tetragonal ordered Mg<sub>0.5</sub>Zn<sub>0.5</sub>S (space group I-42d, No. 122) was studied in G₀W₀@r2SCAN, before the exciton, where its theoretical band gap by G0W0, before the exciton equals 4.55 eV. orthorhombic KHSO<sub>4</sub> (space group P2<sub>1</sub>2<sub>1</sub>2<sub>1</sub>, No. 19) was studied in G₀W₀@r2SCAN, before the exciton, where its theoretical band gap by G0W0, before the exciton equals 9.75 eV. Within G₀W₀@r2SCAN, before the exciton, orthorhombic Ca<sub>2</sub>VO<sub>4</sub>Cl (space group Pbcm, No. 57) is found to have a theoretical band gap by G0W0, before the exciton of 6.32 eV. Within G₀W₀@r2SCAN, before the exciton, orthorhombic CsBrCl<sub>2</sub> (space group Pnma, No. 62) is found to have a theoretical band gap by G0W0, before the exciton of 5.46 eV. Si-wadeite (K<sub>2</sub>Si<sub>4</sub>O<sub>9</sub>) was studied in G₀W₀@r2SCAN, before the exciton, where its theoretical band gap by G0W0, before the exciton equals 8.26 eV. Within G₀W₀@r2SCAN, before the exciton, monoclinic K<sub>2</sub>Mo<sub>3</sub>O<sub>10</sub> (space group C2/c, No. 15) is found to have a theoretical band gap by G0W0, before the exciton of 5.76 eV. Within G₀W₀@r2SCAN, before the exciton, hexagonal GaP<sub>3</sub>O<sub>9</sub> (space group P-6c2, No. 188) is found to have a theoretical band gap by G0W0, before the exciton of 8.78 eV. Within G₀W₀@r2SCAN, before the exciton, orthorhombic NaBeN (space group Pnma, No. 62) is found to have a theoretical band gap by G0W0, before the exciton of 3.63 eV. Within G₀W₀@r2SCAN, before the exciton, Ba2AlTaO6 (space group Fm-3m) is found to have a theoretical band gap by G0W0, before the exciton of 5.70 eV. Within G₀W₀@r2SCAN, before the exciton, tetragonal Rb<sub>3</sub>MgH<sub>5</sub> (space group I4/mcm, No. 140) is found to have a theoretical band gap by G0W0, before the exciton of 5.67 eV. tetragonal Rb<sub>2</sub>CaH<sub>4</sub> (space group I4/mmm, No. 139) was studied in G₀W₀@r2SCAN, before the exciton, where its theoretical band gap by G0W0, before the exciton equals 6.15 eV. YIn3Cl6 (space group P21) was studied in G₀W₀@r2SCAN, before the exciton, where its theoretical band gap by G0W0, before the exciton equals 4.72 eV. cubic Cs<sub>2</sub>SrCaH<sub>6</sub> (space group Fm-3m, No. 225) was studied in G₀W₀@r2SCAN, before the exciton, where its theoretical band gap by G0W0, before the exciton equals 5.64 eV. Within G₀W₀@r2SCAN, before the exciton, (NH4)2S4 (space group C2) is found to have a theoretical band gap by G0W0, before the exciton of 4.26 eV. tetragonal BaMgPH (space group P4/nmm, No. 129) was studied in G₀W₀@r2SCAN, before the exciton, where its theoretical band gap by G0W0, before the exciton equals 2.72 eV.